Q: What does r²SCAN give for Ga2Al4N3As3 (Cm)?
A: The minimum distance from As to its nearest neighbors is 2.306 Å and the longest As–neighbour distance in the first coordination sphere is 2.488 Å.

Task: estimate the r²SCAN result for ordered CdSnAs0.5Sb1.5 (C2, monoclinic).
Answer: minimum distance from As to its nearest neighbors 2.655 Å and longest As–neighbour distance in the first coordination sphere 2.671 Å

Q: What does r²SCAN give for ordered W0.5Mo0.5PAs (Cm, monoclinic)?
A: The minimum distance from As to its nearest neighbors is 2.289 Å and the longest As–neighbour distance in the first coordination sphere is 2.622 Å.

Q: What does r²SCAN give for Sr2Ni2As2N (C2/m, monoclinic)?
A: The minimum distance from As to its nearest neighbors is 2.358 Å and the longest As–neighbour distance in the first coordination sphere is 2.383 Å.

Q: What does r²SCAN give for ordered In0.6Ga0.4As (C2, monoclinic)?
A: The minimum distance from As to its nearest neighbors is 2.458 Å and the longest As–neighbour distance in the first coordination sphere is 2.646 Å.

Q: What does r²SCAN give for As3N5 (C2/c, monoclinic)?
A: The minimum distance from As to its nearest neighbors is 1.675 Å and the longest As–neighbour distance in the first coordination sphere is 1.860 Å.

Q: What does r2SCAN+D3(BJ) give for alpha-As2Te3 (C2/m)?
A: The minimum distance from As to its nearest neighbors is 2.642 Å and the longest As–neighbour distance in the first coordination sphere is 2.979 Å.

Q: What does HSE give for ordered In0.6Al0.4Sb0.6As0.4 (Cm, monoclinic)?
A: The minimum distance from As to its nearest neighbors is 2.465 Å and the longest As–neighbour distance in the first coordination sphere is 2.664 Å.

Q: What does r²SCAN give for CuSn2As3 (Cc)?
A: The minimum distance from As to its nearest neighbors is 2.364 Å and the longest As–neighbour distance in the first coordination sphere is 2.668 Å.

Task: estimate the r²SCAN result for ordered In0.8Al0.1Ga0.1As (Cm, monoclinic).
Answer: minimum distance from As to its nearest neighbors 2.459 Å and longest As–neighbour distance in the first coordination sphere 2.651 Å

Q: What does r²SCAN give for BaGeAs2O8 (C2/m, monoclinic)?
A: The minimum distance from As to its nearest neighbors is 1.670 Å and the longest As–neighbour distance in the first coordination sphere is 1.718 Å.